Simulation summary

LaNiRhAsP [P4/nmm]
functional: r2SCAN
universal anisotropy index A^U: 0.47

TiCo₄Au [F4̄3m, no. 216]
functional: r2SCAN
universal anisotropy index A^U: 0.09

Sc₂MnCo₃ [P6₃/mmc, no. 194]
functional: r2SCAN
universal anisotropy index A^U: 0.97

SrRhCuSb₂ [P4/nmm, no. 129]
functional: r2SCAN
universal anisotropy index A^U: 0.24

Hf₂Co₃Ru [R3̄m, no. 166]
functional: r2SCAN
universal anisotropy index A^U: 0.93

Hf2ZrNi2Pt2As4 [Pm]
functional: r2SCAN
universal anisotropy index A^U: 0.14

Fe₇Zn [I4/mmm, no. 139]
functional: r2SCAN
universal anisotropy index A^U: 3.0

Ca₈Pt₂Ag [Cm, no. 8]
functional: r2SCAN
universal anisotropy index A^U: 2.0

Sc3PtSi3 [Pnma]
functional: r2SCAN
universal anisotropy index A^U: 0.06

ZrCl [P-3m1]
functional: r2SCAN+rVV10
universal anisotropy index A^U: 3.3

Ti₂AgIn₃ [P4/mmm, no. 123]
functional: r2SCAN
universal anisotropy index A^U: 0.40

CoGe4 [I4/mmm]
functional: r2SCAN
universal anisotropy index A^U: 0.44

Hf₂V₃Mn [R3̄m, no. 166]
functional: r2SCAN
universal anisotropy index A^U: 0.60

TiV6Mo2 [C2/m]
functional: r2SCAN
universal anisotropy index A^U: 1.2

Ag₂InF₆ [P2₁/c, no. 14]
functional: r2SCAN
universal anisotropy index A^U: 6.2

Y₂NbIr₄Ga₃ [P4̄m2, no. 115]
functional: r2SCAN
universal anisotropy index A^U: 1.3

Cs₂SbCl₆ [I4₁/amd, no. 141]
functional: r2SCAN+rVV10
universal anisotropy index A^U: 0.41

SrCa₂GeN [P4/mmm, no. 123]
functional: r2SCAN
universal anisotropy index A^U: 0.13

Ti2FeIr2CuAl2 [P-4m2]
functional: r2SCAN
universal anisotropy index A^U: 1.2